According to r2SCAN+rVV10, antipolar orthorhombic (Pbca) HfO2 with Lu on 6.25% of the cation sites and compensating vacancies on 1.56% of the O sites (clamped to the polar phase's (111) plane at +2% biaxial strain, in its own lowest orientation, one quasi-random Hf30Lu2O63 cell) has an average volume per cation of 33.97 Å³ and a mean in-plane stress (tensile positive) of 7.7 GPa.